Formula & Symmetry & Case & Theory & Remark & Result \\
\hline
alpha-Al2O3 & R-3c, rhombohedral & C_Al–V_O complex, spin state with total moment 0 μB for defect charge +1 and 1 μB for defect charge 0, metastable form of the defect at charge +1 & HISS & it has rearranged away from the named sites; one charge is never the lowest (negative U); this method missed its lab check & (+/0) CTL above the VBM 4.57 eV; (+/0) CTL below the CBM 4.88 eV \\
clean Ge(001)-2×1 & - & reaction NH3(g) → NH2* + H* (dissociative adsorption; NH2 goes to the Ge atom and H to the Sn atom) at the two atoms of one dimer (bare Ge and bare Sn), 2.56 nm² cell & rev-vdW-DF2//r²SCAN+rVV10 & r2SCAN+rVV10 missed its lab check on barriers & forward reaction barrier from the adsorbed state 1.75 eV; TS energy vs. separated reactants 0.72 eV; reverse activation energy 0.99 eV \\